According to r2SCAN+rVV10, one NH3 molecule in amorphous SiO_x network with stoichiometry x = 1.75 (represented by Si40O70) (at one cell's lowest site, centred 2.44 Å from the nearest atom of the undisturbed glass, closest contact N to Si 2.13 Å) (remark: not checked against measurements; the glass is a bond-switching model) has a solution energy (relative to the free gas, negative if bound) of -0.74 eV and a zero-point energy (ZPE) contribution to the energy of solution of 0.14 eV.

According to PBEsol on r2SCAN geometries, Na on Al's site in ScAl in Pm-3m (remark: not checked against measurements) has a Na impurity formation energy, referenced to bulk Na and bulk Al of 1.90 eV.

According to optB86b-vdW on r2SCAN geometries, the point defect Cr_i in zirconium carbide in Fm-3m (remark: not checked against measurements) has a Cr defect formation energy (reference: elemental bulk Cr) of 6.11 eV.

According to r2SCAN, Pd on C's site in Ti2CN in I41/amd (an ordered alloy) (remark: not checked against measurements) has a solution energy of Pd relative to bulk Pd and diamond of 4.93 eV.

According to r2SCAN+rVV10 on r2SCAN geometries, an additional molybdenum atom in the amorphous GeS2 matrix (charge +3, Fermi level at mid-gap, mean over cells' lowest sites) (remark: not checked against measurements; a learned potential made the glass; the guest binds to a flaw of the glass in some cells) has a formation energy in the Mo-rich limit (bulk Mo reference) of 2.29 eV and a solution energy relative to an isolated Mo atom of -3.70 eV.

At the r2SCAN+rVV10 on r2SCAN geometries level, an additional gallium atom in the amorphous La2Si2O7 matrix (charge +2, Fermi level at mid-gap, mean over cells' lowest sites) (remark: not checked against measurements; a learned potential made the glass) shows a formation energy in the Ga-rich limit (bulk Ga reference) of 0.31 eV and a solution energy relative to an isolated Ga atom of -2.72 eV.

At the RPBE on r2SCAN geometries level, the point defect Mn_V in divanadium nitride in P-31m (remark: not checked against measurements) shows a Mn impurity formation energy, referenced to bulk Mn and bulk V of 1.16 eV.

At the PBEsol on r2SCAN geometries level, an extra Sn atom in amorphous SiBCN with 8% H (charge +4, Fermi level at mid-gap, mean over cells' lowest sites) (remark: not checked against measurements; the glass is a bond-switching model; the guest binds to a flaw of the glass in some cells; the glass settled further in some cells) shows a formation energy in the Sn-rich limit (bulk Sn reference) of 4.36 eV and a solution energy relative to an isolated Sn atom of 0.79 eV.

According to r2SCAN, an additional magnesium atom in the amorphous Y2O3 matrix (charge 0, mean over cells' lowest sites) (remark: not checked against measurements; a learned potential made the glass; charge or spin leaves the guest in some cells) has a formation energy in the Mg-rich limit (bulk Mg reference) of 0.38 eV and a solution energy relative to an isolated Mg atom of -1.33 eV.

At the PBEsol on r2SCAN geometries level, the point defect Mg_Ta in tantalum nitride in P-62m (the lowest of the inequivalent sites) (remark: not checked against measurements; may not be converged with the cell's size) shows a Mg impurity formation energy, referenced to bulk Mg and bulk Ta of 0.67 eV.

At the optB86b-vdW on r2SCAN geometries level, the point defect Re_Ti in titanium nitride in Fm-3m (rich limits set by the pure elements or spontaneous vacancies, ignoring other compounds) (remark: not checked against measurements) shows a Re impurity formation energy in the Ti-rich limit, referenced to bulk Re of 3.68 eV and a Re impurity formation energy in the N-rich limit, referenced to bulk Re of 1.17 eV.

According to optB86b-vdW on r2SCAN geometries, the point defect Be_Ni in nickel disilicide in Fm-3m (remark: not checked against measurements) has a Be impurity formation energy, referenced to bulk Be and bulk Ni of 1.99 eV.

At the optB86b-vdW on r2SCAN geometries level, the point defect Cr_Ru in Al3Ru2 in I4/mmm (remark: not checked against measurements) shows a Cr impurity formation energy, referenced to bulk Cr and bulk Ru of 1.54 eV.

At the r2SCAN level, the point defect Zr_Hf in hafnium nitride in Fm-3m (rich limits set by the pure elements or spontaneous vacancies, ignoring other compounds) (remark: not checked against measurements) shows a Zr impurity formation energy in the Hf-rich limit, referenced to bulk Zr of -0.60 eV and a Zr impurity formation energy in the N-rich limit, referenced to bulk Zr of -1.49 eV.

At the RPBE on r2SCAN geometries level, interstitial Li in Ni3Si in Pm-3m (remark: not checked against measurements) shows a Li defect formation energy (reference: elemental bulk Li) of 3.21 eV.

At the optB86b-vdW on r2SCAN geometries level, the point defect Na_Zr in zirconium disilicide in Cmcm (remark: not checked against measurements) shows a Na impurity formation energy, referenced to bulk Na and bulk Zr of 3.27 eV.

According to DD-PBE0 on r2SCAN geometries, an additional ruthenium atom in the amorphous La2Hf2O7 matrix (charge 0, mean over cells' lowest sites) (remark: not checked against measurements; a learned potential made the glass) has a solution energy relative to an isolated Ru atom of -2.68 eV.

At the r2SCAN+rVV10 on rescaled r2SCAN geometries level, the V_Mo–B complex in molybdenum phosphide in P-6m2 (B next to 3 P and 3 Mo, including the vacancy's formation, B taken from α-rhombohedral B, removed Mo referred to the pure element) (remark: not checked against measurements) shows a solution energy without ZPE correction of 4.03 eV.

At the r2SCAN level, the V_Si–F complex in molybdenum disilicide in I4/mmm (F next to 1 Mo and 4 Si, including the vacancy's formation, F taken from F2 gas, removed Si referred to the pure element) (remark: not checked against measurements; vacancy energies converge slowly with the cell's size in this crystal) shows a solution energy without ZPE correction of 0.53 eV and a ZPE-corrected solution energy of 0.54 eV.

According to r2SCAN, the point defect Rh_W in tungsten carbide in P-6m2 (rich limits set by the pure elements or spontaneous vacancies, ignoring other compounds) (remark: not checked against measurements) has a Rh impurity formation energy in the W-rich limit, referenced to bulk Rh of 2.18 eV and a Rh impurity formation energy in the C-rich limit, referenced to bulk Rh of 1.72 eV.

According to r2SCAN, the point defect Ru_Ta in Ta4N5 in I4/m (rich limits set by the pure elements or spontaneous vacancies, ignoring other compounds) (remark: not checked against measurements) has a Ru impurity formation energy in the Ta-rich limit, referenced to bulk Ru of 3.74 eV and a Ru impurity formation energy in the N-rich limit, referenced to bulk Ru of 1.78 eV.

According to r2SCAN, Cl trapped at a vacancy of B in TaB2 in P6/mmm (Cl next to 1 B, including the vacancy's formation, Cl taken from HCl with release of H2, removed B referred to the pure element) (remark: not checked against measurements; the real crystal is probably full of vacancies, unlike this ideal one) has a solution energy without ZPE correction of 9.11 eV and a ZPE-corrected solution energy of 9.12 eV.

According to optB86b-vdW on r2SCAN geometries, Zr on Al's site in NbAl3 in I4/mmm (the lowest of the inequivalent sites) (remark: not checked against measurements) has a Zr impurity formation energy, referenced to bulk Zr and bulk Al of 0.86 eV.

According to r2SCAN, Pt on Al's site in Ni2Al3 in P-3m1 (the lowest of the inequivalent sites, rich limits set by the pure elements or spontaneous vacancies, ignoring other compounds) (remark: not checked against measurements) has a Pt impurity formation energy in the Ni-rich limit, referenced to bulk Pt of -0.50 eV and a Pt impurity formation energy in the Al-rich limit, referenced to bulk Pt of 0.57 eV.